PET-MAD-S 1.6 (machine-learned potential) predicts that Mo1 S3 Se5 Ta2 W1 [Cm] (remark: doubtful: it includes the strain energy of another functional's geometry) has an enthalpy of mixing ΔH_mix from the Cm end members Ta₂Mo₂S₃Se₅ and Ta₂W₂S₃Se₅ of 0.442 meV atom⁻¹.